Calculated properties

Compound; Space group; System; Method; Remark; Result
ditantalum nitride; P3̄m1; freestanding 0.7 nm (011̄1) film, slab of 9 atomic layers cleaved to leave Ta 0.18 Å above the underlying N plane on each face; PBEsol + non-self-consistent spin-orbit coupling on rescaled r2SCAN geometries; -; density of states at the Fermi level 0.410 states/(eV atom)
niobium phosphide; I4₁md; freestanding 0.67 nm (100) film, slab of 4 atomic layers, ordered O adlayer (2.6 atoms/nm²) on the top surface; PBEsol on rescaled r2SCAN geometries; functionals differ widely on its moments; density of states at the Fermi level (per atom of the conductor) 0.498 states/(eV atom)
CoSi; P213; randomly placed interstitial O atoms, 12.0 per 100 lattice sites, begun with parallel moments; r2SCAN on PBEsol geometries; "a cell changed shape, which a film might not allow; not fully relaxed; this functional tends to overestimate metals' moments"; density of states at the Fermi level 0.30 states/(eV atom)
osmium; P6₃/mmc; freestanding 0.65 nm (0001) film, slab of 3 atomic layers, ordered H adlayer (7.7 atoms/nm²) on the top surface; RPBE on rescaled r2SCAN geometries; -; density of states at the Fermi level (per atom of the conductor) 0.782 states/(eV atom)
Al₃Hf intermetallic; I4/mmm; freestanding 2.35 nm (112) film, D022-type, 10 atomic planes; PBEsol on rescaled r2SCAN geometries; -; density of states at the Fermi level 0.409 states/(eV atom)
Mo3Si; Pm-3n; randomly placed Cl atoms on Mo sites, 6.2 per 100 lattice sites, or 8% of the Mo sites; r2SCAN on PBEsol geometries; many defects may have changed form on relaxing; density of states at the Fermi level 0.48 states/(eV atom)
nickel monosilicide; Pnma; freestanding 1.11 nm (001) film, 16 atomic planes, both surfaces ending in Si 0.59 Å above the adjacent Ni plane as cut, ordered F overlayer adsorbed on the upper surface at a coverage of 5.9 atoms nm⁻²; PBEsol on rescaled r2SCAN geometries; -; density of states at the Fermi level (per atom of the conductor) 0.413 states/(eV atom)
Ru₂Al₃ intermetallic; I4/mmm; freestanding [100]-oriented nanowire, 0.92 nm in diameter,, 15 atoms per unit cell, composition Al₉Ru₆; PBEsol + non-self-consistent spin-orbit coupling on rescaled r2SCAN geometries; -; density of states at the Fermi level 0.444 states/(eV atom)